Computed values

Task: estimate the r2SCAN result for Sc3Hf2Ti3N8 (C2/m).
Answer: volume 10.8 Å³ per atom

Q: What does HSE06 give for SnCaSrO4 (Cmcm)?
A: The volume is 14.3 Å³ per atom.

Q: What does r2SCAN give for Hf6Re2WPt3 (Cmmm)?
A: The volume is 17.8 Å³ per atom.

Q: What does r2SCAN give for Ru2GeSn (P4/mmm)?
A: The volume is 15.1 Å³ per atom.

Task: estimate the PET-OMat-S (machine-learned potential) result for Ga5Rh6Sc (Cmmm).
Answer: volume 14.4 Å³ per atom

Task: estimate the PBEsol result for VTiN (P3m1).
Answer: volume 11.1 Å³ per atom

Q: What does PBEsol give for Y2RhPd (Fm-3m)?
A: The volume is 20.0 Å³ per atom.

Q: What does HSE06 give for NiUSr2O6 (Fm-3m)?
A: The volume is 13.7 Å³ per atom.

Q: What does PBEsol give for Nb2Zr2C3 (C2/m)?
A: The volume is 13.4 Å³ per atom.

Q: What does PET-MAD-S 1.6 (machine-learned potential) give for CuPtRhNb (I-4m2)?
A: The volume is 14.5 Å³ per atom.

Task: estimate the r2SCAN+D3(BJ)-ATM result for ecandrewsite (TiZnO3).
Answer: volume 10.2 Å³ per atom

Task: estimate the PET-MAD-S 1.6 (machine-learned potential) result for TiZnGa (P63/mmc).
Answer: volume 15.2 Å³ per atom

Task: estimate the PBEsol result for AlIr7 (Immm).
Answer: volume 14.0 Å³ per atom

Task: estimate the r2SCAN result for SnSi3O8 (P3).
Answer: volume 17.5 Å³ per atom

Q: What does PET-OMat-S (machine-learned potential) give for Rb2GeClBr3 (Immm)?
A: The volume is 36.7 Å³ per atom.

Task: estimate the r2SCAN result for Au3Y2Ca (P4/mmm).
Answer: volume 23.3 Å³ per atom

Q: What does optPBE-vdW give for LuYS3 (Cmcm)?
A: The volume is 22.3 Å³ per atom.

Task: estimate the PBEsol result for CaRu2S6 (P-31m).
Answer: volume 17.7 Å³ per atom

Task: estimate the rVV10 result for NbSn2S6 (R-3).
Answer: volume 23.1 Å³ per atom

Task: estimate the r2SCAN+D3(BJ) result for Lu2CAt2 (P-3m1).
Answer: volume 26.6 Å³ per atom

Q: What does r2SCAN give for TiSbTe (Immm)?
A: The volume is 23.4 Å³ per atom.

Task: estimate the r2SCAN+rVV10 result for MoWTa2O11 (R3m).
Answer: volume 15.3 Å³ per atom

Task: estimate the r2SCAN+D3(BJ) result for SnW2S4Se2 (Cm).
Answer: volume 20.6 Å³ per atom

Task: estimate the r2SCAN result for Pt8WMo3 (C2/m).
Answer: volume 15.2 Å³ per atom

Task: estimate the r2SCAN result for GaZnBa (P6_3/mmc).
Answer: volume 28.7 Å³ per atom

Q: What does EAM (force field) give for AgCu2Al4 (I4mm)?
A: The volume is 15.5 Å³ per atom.

Task: estimate the PET-MAD-S 1.6 (machine-learned potential) result for Rb2Te5 (C2/m).
Answer: volume 40.0 Å³ per atom

Q: What does PBEsol give for CaBaTe4 (P4/nbm)?
A: The volume is 33.5 Å³ per atom.

Task: estimate the r2SCAN result for SnGe2SiTe2S6 (P1).
Answer: volume 28.2 Å³ per atom

Task: estimate the PBEsol result for Fe3LiC (Pm-3m).
Answer: volume 10.4 Å³ per atom

Task: estimate the SCAN result for Ca2YAgSe4 (P2/m).
Answer: volume 25.0 Å³ per atom

Q: What does PBEsol give for RuCo3 (P-3m1)?
A: The volume is 11.3 Å³ per atom.